Crystal  System  Functional  Remark  Result
B2H6 on unpassivated, bare W(110)  coverage 0.88 per nm², intact  r2SCAN+rVV10  partly dissociated, with a bond stretched by over 18%; at best metastable, as a reacted form is lower in r2SCAN+rVV10  shortest bond from adsorbate B to surface W 2.32 Å; shortest bond from adsorbate H to surface W 1.79 Å; largest change in B-H bond length on adsorption 0.241 Å
the reaction SiBr2CH3* → SiBrCH3* + Br* on Si-terminated tetragonal WSi2(112)  -  optB88-vdW//rev-vdW-DF2  the same calculation in rev-vdW-DF2 missed its lab check; no saddle, as the path falls straight to the products  energy of the proposed path's top above the adsorbed reactant 0.47 eV
hydroxylated (-111) surface of monoclinic HfO2 with 2.3 terminal and 2.3 bridging OH groups per nm²  surface O atom (bonded to 3 Hf, and to Hf of the adsorbate; 1.3 Å below the adsorbate-free surface's top heavy atom) beside the adsorbed product of the step O-H* + Hf(OMe)4 → O-Hf(OMe)3* + MeOH, coverage 0.76 per nm²  HSE06 ΔSCF on r2SCAN+rVV10 geometries  its lab check passed, but had no case like this; the product may have lower forms  core-level O 1s binding energy (from the vacuum level of the adsorbate-free surface, calibrated to one measured line) 535.33 eV; core-level O 1s binding-energy shift (relative to the substrate's own line) 0.14 eV
O vacancy decorated with 2 F atoms near the amorphous HfO2/amorphous In2O3 interface  0.0 Å into the amorphous HfO2 from interface 1  HISS  one site in one model; a lower structure may be missing; includes a wider rearrangement of the stack; not checked against measurements  passivation reaction energy (negative if exothermic) exchanging atoms with F2 molecules (Fermi level at mid-gap of amorphous In2O3) -5.90 eV; passivation reaction energy (negative if exothermic) from 2 HF, releasing H2 (Fermi level at mid-gap of amorphous In2O3) 0.18 eV